1. BaScAuS3(010) surface [No. 11], 5.9 Å film: HISS computed smallest direct gap 2.619 eV
2. ScSb3Se4Te2, Ge substituting for Sb (site 3 of 3) in a sheet, 1 in 6: r2SCAN lattice constant a 4.028 Å, lattice constant b 7.100 Å, height between the outermost atoms 6.869 Å, mean distance from the doped site to its 6 nearest neighbours 3.000 Å, change in area per atom -1.774 %
3. La2BiS [No. 166], Sr substituting for La, 1 in 14: r2SCAN substitution energy 0.3 eV
4. RuNi [P3m1]: PET-OMat-S (machine-learned potential) volume 12 Å³/atom
5. KRhSeS [No. 12]: HSE06 shear modulus (Hill average) 35.76 GPa, Young's modulus (Hill average) 90.61 GPa, energy of mixing from KRhSe2 and KRhS2 in the P-3m1 structure 12.10 meV/atom, Poisson's ratio (Hill average) 0.267, longitudinal speed of sound in a polycrystal 4.793 km/s, transverse speed of sound in a polycrystal 2.703 km/s
6. Ti2NbAl9 [No. 12], Ga substituting for Al (site 2 of 5), 1 in 27: r2SCAN lattice constant a 9.393 Å, lattice constant b 3.820 Å, lattice constant c 11.46 Å, mean distance from the doped site to its 12 nearest neighbours 2.812 Å, change in volume per atom -0.141 %
7. Y3AgAl3Ge2(10-10) surface [No. 189], 6.0 Å film: HSE06 computed band gap 0.0 eV
8. ordered ScVGe0.5Si0.5 [No. 99], neutral vacant Sc site (9-fold site), 24-atom cell: PBEsol (remark: doubtful) net spin moment of the cell 0.000 μB
9. AuCu7 [No. 225], neutral vacant Au site, 32-atom cell, Cu-rich: r2SCAN+SOC defect formation energy 1.4 eV
10. SrAc2S2H4(100) surface [No. 139], 8.3 Å film: LDA computed band gap 1.4 eV
11. NiAgAl2(110) surface [No. 123], 12.3 Å film: TM (remark: doubtful: it includes the strain energy of another functional's geometry) surface energy 1.6 J/m2
12. beta-TaNO, Au substituting for Ta, 1 in 8: evGW@r2SCAN computed widest gap near the Fermi level 1.706 eV, computed gap between filled and empty levels 1.706 eV; vs experiment: undoped TaNO (P21/c): band gap 2.5 eV
13. MnFe5Al6(010) surface [No. 65], 6.1 Å film: r2SCAN density of states within about 0.2 eV of the Fermi level 0.435 states/eV per atom, spin polarisation near the Fermi level -20.76 %, largest spin moment on one atom 3.327 μB
14. SrY4In5 [P4/mmm], (101) surface, 11.1 Å film: r2SCAN (remark: doubtful) density of states within about 0.2 eV of the Fermi level 0.744 states/eV per atom
15. SrH2PbO2Br2 [No. 8]: MACE-MPA-0 (machine-learned potential) lowest optical phonon at the zone centre (negative if imaginary) 43.99 cm⁻¹
16. TiCoAl2(11-20) surface [No. 166], 4.1 Å film: r2SCAN+rVV10 net moment 0.7 μB/atom
17. Mo6CdS8 [No. 148], Se substituting for S (next to 1 Cd and 3 Mo), 1 in 16: r2SCAN+D3(BJ) density of states within about 0.4 eV of the Fermi level 0.510 states/eV per atom
18. NbW2S5Te, two-dimensional crystal: HISS+SOC (remark: doubtful) work function 5.5 eV
19. MoPd3 [R-3m], (11-20) surface, 4.1 Å film: MEAM (force field) surface energy 2.0 J/m2
20. Sc3As2(010) surface [No. 62], 7.7 Å film: PBEsol density of states within about 0.2 eV of the Fermi level 0.971 states/eV per atom
21. L12 AuCu3(311) surface, 5.6 Å film: LDA surface energy 2.3 J/m2
22. BaMg2PtAg [No. 42]: r2SCAN density of states within about 0.4 eV of the Fermi level 0.429 states/eV per atom
23. Ga6Al9AsP11Sb3 [C2]: r2SCAN50 computed widest gap near the Fermi level 3.393 eV, computed gap between filled and empty levels 3.393 eV
24. Zr2Ni4GaSb [No. 164]: HSE06 computed band gap 0.0 eV
25. Au3AgZn4 [No. 166], neutral vacant Au site (14-fold site), 32-atom cell, from the pure elements: r2SCAN defect formation energy 0.8 eV
26. SrHgO2, (11-20) film, about 12 Å thick: WC computed band gap 2.1 eV
27. In3Ga4P6As [No. 44], Se substituting for P (site 3 of 6), 1 in 12: PET-OMAD-S (machine-learned potential) substitution energy -0.1 eV
28. NbTi5Si6 [No. 71]: r2SCAN+SOC density of states within about 0.4 eV of the Fermi level 0.546 states/eV per atom
29. Ti6Rh7Al16 [Fm-3m], Co substituting for Rh (site 1 of 2), 1 in 7: HSE06 (remark: doubtful: it includes the strain energy of another functional's geometry) substitution energy 2.1 eV
30. ZrTi2Se6, two-dimensional crystal: r2SCAN computed gap between filled and empty levels 0.141 eV
31. Na5MoNO4 [No. 63], S substituting for N, 1 in 4: LDA net spin moment of the cell 1 μB
32. Sr2Zn4Ga3Ge [No. 21], neutral vacant Zn site (site 2 of 3), 30-atom cell, from the pure elements: PBEsol defect formation energy 1.3 eV